Computed values

TiAlB₂O₆ in No. 15 was studied in r2SCAN+U, where its density ρ equals 4.02 g/cm³ and its formation energy with respect to competing phases equals 8 meV per atom. Within r2SCAN+rVV10, Re₃Mo₃InSe₈ in No. 146 is found to have a density ρ of 8.39 g/cm³, a formation energy with respect to competing phases of 77 meV per atom and an atomization energy per atom of 4.93 eV/atom. Ga₂CuLi in No. 225 was studied in r2SCAN+rVV10, where its density ρ equals 6.45 g/cm³, its formation energy with respect to competing phases equals 76 meV per atom, its atomization energy per atom equals 3.14 eV/atom and its N(EF) equals 0.23 per eV per atom. FeDyB₄ in No. 10 was studied in r2SCAN, where its density ρ equals 7.59 g/cm³, its formation energy with respect to competing phases equals -30 meV per atom and its N(EF) equals 0.18 per eV per atom. Within r2SCAN, CaV6O16 in Pm is found to have a density ρ of 3.36 g/cm³, a formation energy with respect to competing phases of 24 meV per atom and an atomization energy per atom of 5.87 eV/atom. SbTe₂ in No. 14 was studied in r2SCAN+rVV10, where its density ρ equals 6.13 g/cm³, its formation energy with respect to competing phases equals 26 meV per atom and its atomization energy per atom equals 2.68 eV/atom. Al₄Be₂Rh in No. 63 was studied in r2SCAN, where its density ρ equals 3.96 g/cm³, its atomization energy per atom equals 4.24 eV/atom and its N(EF) equals 0.181 per eV per atom. MgAg₂O₄ in No. 88 was studied in r2SCAN+rVV10, where its density ρ equals 6.44 g/cm³, its formation energy with respect to competing phases equals 76 meV per atom and its atomization energy per atom equals 3.69 eV/atom. Within r2SCAN+rVV10, ZnCd₃Ge₂Si₂As₈ in No. 81 is found to have a density ρ of 5.28 g/cm³, a formation energy with respect to competing phases of 9 meV per atom and an atomization energy per atom of 3.17 eV/atom. Be₁₇Pd₂ in No. 187 was studied in r2SCAN, where its density ρ equals 3.67 g/cm³, its atomization energy per atom equals 3.94 eV/atom and its N(EF) equals 0.181 per eV per atom. Within optB86b-vdW, ScAg₂Li₂Te₄ in No. 164 is found to have a density ρ of 5.85 g/cm³, a formation energy with respect to competing phases of 47 meV per atom and a N(EF) of 0.37 per eV per atom. Ti₃CN₂ in No. 71 was studied in r2SCAN, where its density ρ equals 5.25 g/cm³, its formation energy with respect to competing phases equals -1 meV per atom, its atomization energy per atom equals 6.86 eV/atom and its N(EF) equals 0.36 per eV per atom. Within PBEsol, Re2AgB3 in P-3m1 is found to have a density ρ of 13.21 g/cm³, a formation energy with respect to competing phases of 43 meV per atom and a N(EF) of 0.27 per eV per atom. GaF₃ in No. 167 was studied in r2SCAN, where its density ρ equals 4.57 g/cm³, its formation energy with respect to competing phases equals -1028 meV per atom and its atomization energy per atom equals 4.27 eV/atom. In experiments on GaF3 (R-3c), the density is 4.47 g/cm³ (298 K) and the cohesive energy is 4.35 eV per atom (heats of formation). Within r2SCAN, pyrochlore Ti₂La₂O₇ is found to have a density ρ of 5.69 g/cm³, a formation energy with respect to competing phases of 62 meV per atom and an atomization energy per atom of 6.95 eV/atom. Experimentally, Ti2La2O7 (P21) has a density of 5.6 g/cm³. KBa3Ta4O12 in Im-3m was studied in r2SCAN, where its density ρ equals 8.42 g/cm³, its formation energy with respect to competing phases equals 13 meV per atom, its atomization energy per atom equals 6.73 eV/atom and its N(EF) equals 0.20 per eV per atom.